Simulation summary

1. InGa5N6 (space group P3m1), neutral nitrogen vacancy (site 1 of 6), periodic cell with 36 atoms: DFT (r2SCAN) mean outward displacement of first-shell atoms from the defect site -0.070 Å, maximum change in position of a host atom 0.266 Å
2. MoSi2-type Hf2Cu, neutral hafnium-on-copper antisite defect, 27-atom simulation cell, -0.8% equibiaxial strain parallel to (001): DFT-PBEsol mean outward displacement of first-shell atoms from the defect site 0.031 Å, maximum change in position of a host atom 0.074 Å